Simulation summary

Q: What does r²SCAN give for the tetragonal MgTaIr2(110) surface (No. 123) (8.5 Å film)?
A: The work function Φ is 4.71 eV.

Q: What does GGA-PBEsol give for a thin film exposing the (110) face of La3PdZn (about 10 Å thick (on the ordered crystal's own axes), with Y for the outermost La)?
A: The work function Φ is 3.07 eV.

Q: What does r²SCAN give for an In_{Ga} center in rhombohedral Nb2GaC (No. 166) (1 in 7)?
A: The unit cell dimension a is 3.152 angstrom, the cell length c is 20.67 angstrom, the ⟨d⟩ from the doped site to its 12 NNs is 3.054 angstrom and the change in average atomic volume is 1.444 %.

Q: What does HISS give for the tetragonal Nb8Au(110) surface (No. 139) (6.8 Å film) (remark: doubtful: it includes the strain energy of another functional's geometry)?
A: The specific surface energy is 2.90 J/m².

Task: estimate the PET-MAD-S 1.6 (machine-learned potential) result for tetragonal Ti10TaNbSb4 (No. 121).
Answer: transverse wave speed cT in a polycrystalline solid 2.498 km s⁻¹ and elastic-constant Debye temperature TD 320.3 K

Task: estimate the r²SCAN result for a Ge_{Al} center (site 2 of 4) in trigonal In2Al4As5Sb (No. 156) (1 in 16).
Answer: unit cell dimension a 4.173 angstrom, cell length c 20.58 angstrom, ⟨d⟩ from the doped site to its 4 NNs 2.565 angstrom and change in average atomic volume 0.484 %

Task: estimate the optB88-vdW result for a neutral V_{Ag} center in orthorhombic ScPdAg (No. 63) (36-atom cell, from the pure elements) (remark: doubtful: it includes the strain energy of another functional's geometry).
Answer: defect formation enthalpy ΔHf 0.90 eV

Q: What does Stillinger-Weber (force field) give for the (110) surface of CdZnS2 (I-42d) (7.9 Å film)?
A: The specific surface energy is 1.03 J/m².

Q: What does r²SCAN give for the (100) surface of HfSe (I41md) (7.0 Å film)?
A: The specific surface energy is 1.38 J/m².

Q: What does GGA-PBEsol give for tetragonal BaAu2AgGa (No. 119)?
A: The K0 is 71 GPa.

Q: What does r²SCAN give for a neutral S interstitial in SrCu2GeS4 (P3221) (24-atom cell)?
A: The greatest distance moved by any host atom is 0.390 angstrom.

Task: estimate the GGA-PBEsol result for the (100) surface of CaCo2Si2 (I4/mmm) (7.7 Å film).
Answer: D(E) averaged from about 0.2 eV below to about 0.2 eV above EF 0.609 states/eV per atom

Task: estimate the r²SCAN result for a Fe_{Rh} center in orthorhombic CrIr2Rh (No. 40) (1 in 8).
Answer: energy of substitution 0.53 eV

Task: estimate the rMS-RPBEl result for a nanosheet of rhombohedral HfZrVS6 (No. 146) (2 layers).
Answer: magnetic moment per atom 0.11 μB/atom

Task: estimate the r²SCAN result for a neutral Ru-on-Si antisite in Sc4Ru3Si (P4/mmm) (32-atom cell).
Answer: average nearest-neighbor outward relaxation at the defect site 0.000 angstrom and greatest distance moved by any host atom 0.096 angstrom

Q: What does HSE give for tetragonal Sr2Ir4InGe3 (No. 115)?
A: The D(E) averaged from about 0.4 eV below to about 0.4 eV above EF is 0.344 states/eV per atom.

Q: What does r2SCAN+D3(BJ) give for a Bi_{Se} center (site 3 of 4) in monoclinic InGa7Se4S4 (No. 6) (1 in 8)?
A: The energy of substitution is 2.50 eV.

Task: estimate the r²SCAN result for a neutral V_{Cr} center in tetragonal NaLi2CrO4 (No. 121) (32-atom cell).
Answer: average nearest-neighbor outward relaxation at the defect site 0.309 angstrom and greatest distance moved by any host atom 0.627 angstrom

Task: estimate the r²SCAN result for the monoclinic Ca2Ni2Ga3(100) surface (No. 12) (13.4 Å film).
Answer: specific surface energy 1.06 J/m²

Q: What does r²SCAN give for a Ga_{Cd} center in orthorhombic Cd2ZnSe3 (No. 44) (1 in 10)?
A: The energy of substitution is 1.22 eV.

Q: What does SevenNet-l3i5 (machine-learned potential) give for P substituting for C (site 6 of 6) in GeSiC3 (Cm) (1 in 18)?
A: The energy of substitution is -0.87 eV.

Task: estimate the HSE03 result for a neutral O_{i} center in monoclinic Sc6AsP2Sb3 (No. 12) (36-atom cell).
Answer: D(E) averaged from about 0.4 eV below to about 0.4 eV above EF 0.189 states/eV per atom

Task: estimate the r2SCAN+D3(BJ) result for the monoclinic ScPdIn2(110) surface (No. 12) (4.5 Å film).
Answer: calculated energy gap 0.00 eV

Task: estimate the LDA result for the rhombohedral Na2ScO6I(11-20) surface (No. 148) (5.5 Å film).
Answer: conduction band minimum below the vacuum level 4.37 eV

Q: What does GGA-PBEsol give for Y2Co3AlGe4 (P-4m2)?
A: The D(E) averaged from about 0.4 eV below to about 0.4 eV above EF is 0.674 states/eV per atom and the maximum atom-resolved spin moment is 0.000 Bohr magnetons.

Q: What does r²SCAN give for tetragonal BePbSb2 (No. 122)?
A: The heat of formation is 0.05 eV/atom.

Q: What does SCAN give for a sheet of In5GaTeSe5 (Cm) (2 layers)?
A: The calculated minimum direct energy gap is 1.309 eV.

Task: estimate the PET-OMat-S (machine-learned potential) result for a neutral V_{Al} center in hexagonal Ga2AlSb3 (No. 186) (36-atom cell, from the pure elements).
Answer: defect formation enthalpy ΔHf 2.10 eV

Q: What does r²SCAN give for tetragonal MnCoFe3Ni3 (No. 107)?
A: The mass per unit volume is 8.242 g/cc, the average nearest-neighbor distance ⟨dNN⟩ is 2.469 angstrom, the unit cell dimension a is 4.990 angstrom, the cell length c is 14.80 angstrom, the average distance d_avg from Mn to the 12 nearest atoms is 2.554 angstrom and the average distance d_avg from Co to the 12 nearest atoms is 2.522 angstrom.

Q: What does r2SCAN+D3(BJ) give for a neutral N_{i} center in trigonal TiV3C2P2 (No. 156) (32-atom cell, from the pure elements)?
A: The defect formation enthalpy ΔHf is 2.33 eV.

Task: estimate the GGA-PBEsol result for a neutral V_{Cl} center (1-fold site) in triclinic CsCl2 (No. 2) (30-atom cell).
Answer: net spin magnetisation per cell 1 Bohr magnetons and maximum atom-resolved spin moment 0.456 Bohr magnetons

Q: What does WC give for a Se_{Si} center in tetragonal ZrSiO4 (No. 141) (1 in 6)?
A: The calculated maximum gap around the Fermi energy is 3.060 eV and the calculated gap between the highest occupied and lowest unoccupied levels is 3.060 eV.
Measurements on undoped ZrSiO4 (body-centred tetragonal, I41/amd) find a band gap of 6.5 eV (approximate experimental value).